{"compound": "Ca2GeN", "space_group": "Cmcm", "method": "r2SCAN", "nearest neighbours (Ca–N) [Å]": 2.37, "nearest neighbours (Ge–Ge) [Å]": 2.79}
{"compound": "YScZn4", "space_group": "P6/mmm", "method": "r2SCAN", "nearest neighbours (Zn–Zn) [Å]": 2.51, "nearest neighbours (Sc–Zn) [Å]": 2.90, "nearest neighbours (Y–Zn) [Å]": 3.17}
{"compound": "V2KCs2F7", "space_group": "I4/mmm", "method": "r²SCAN+U", "nearest neighbours (V–F) [Å]": 2.06, "nearest neighbours (K–F) [Å]": 2.91, "nearest neighbours (Cs–F) [Å]": 2.98}
{"compound": "CrPbSeO6", "space_group": "C2", "method": "r2SCAN", "nearest neighbours (Se–O) [Å]": 1.79, "nearest neighbours (Cr–O) [Å]": 1.83, "nearest neighbours (Pb–O) [Å]": 2.50}
{"compound": "Cs2CuBr3", "space_group": "C2/c", "method": "r²SCAN+rVV10", "nearest neighbours (Cu–Br) [Å]": 2.36, "nearest neighbours (Cs–Br) [Å]": 3.56}
{"compound": "Zn2ZrY", "space_group": "P4/mmm", "method": "r2SCAN", "nearest neighbours (Zr–Zn) [Å]": 2.89, "nearest neighbours (Y–Zn) [Å]": 3.08}
{"compound": "InZnYSe3", "space_group": "Pnma", "method": "r²SCAN+rVV10", "nearest neighbours (Zn–Se) [Å]": 2.43, "nearest neighbours (Y–Se) [Å]": 2.85, "nearest neighbours (In–Se) [Å]": 3.30}
{"compound": "ZnSr2Ge2", "space_group": "C2/m", "method": "r2SCAN", "nearest neighbours (Zn–Ge) [Å]": 2.62, "nearest neighbours (Ge–Ge) [Å]": 2.68, "nearest neighbours (Sr–Ge) [Å]": 3.19}
{"compound": "Mn2La2BaO7", "space_group": "I4/mmm", "method": "r²SCAN+U", "nearest neighbours (Mn–O) [Å]": 1.98, "nearest neighbours (La–O) [Å]": 2.35, "nearest neighbours (Ba–O) [Å]": 2.79}
{"compound": "InNa3Sb2", "space_group": "P2_1/c", "method": "r²SCAN+rVV10", "nearest neighbours (In–Sb) [Å]": 2.86, "nearest neighbours (Na–Sb) [Å]": 3.04}
{"compound": "ZnSr2SbP", "space_group": "P2_1/m", "method": "r²SCAN+rVV10", "nearest neighbours (Zn–P) [Å]": 2.25, "nearest neighbours (Zn–Sb) [Å]": 2.66, "nearest neighbours (Sr–P) [Å]": 2.93}
{"compound": "TiSc2S4", "space_group": "C2/m", "method": "r2SCAN", "nearest neighbours (Ti–S) [Å]": 2.51, "nearest neighbours (Sc–S) [Å]": 2.53}
{"compound": "IrSc3Y3Ge2", "space_group": "Amm2", "method": "r2SCAN", "nearest neighbours (Sc–Ir) [Å]": 2.74, "nearest neighbours (Sc–Ge) [Å]": 2.91, "nearest neighbours (Y–Ir) [Å]": 2.99, "nearest neighbours (Y–Ge) [Å]": 3.07}
{"compound": "RhCu3Tl2F12", "space_group": "C2/m", "method": "r²SCAN+U", "nearest neighbours (Cu–F) [Å]": 1.90, "nearest neighbours (Rh–F) [Å]": 1.90, "nearest neighbours (Tl–F) [Å]": 2.79}
{"compound": "FeMnNb6", "space_group": "I4/mmm", "method": "r2SCAN", "nearest neighbours (Nb–Fe) [Å]": 2.75, "nearest neighbours (Nb–Mn) [Å]": 2.75, "nearest neighbours (Nb–Nb) [Å]": 2.80}
{"compound": "CaAu3Sn3", "space_group": "P21/m", "method": "r2SCAN", "nearest neighbours (Au–Sn) [Å]": 2.76, "nearest neighbours (Ca–Au) [Å]": 3.08}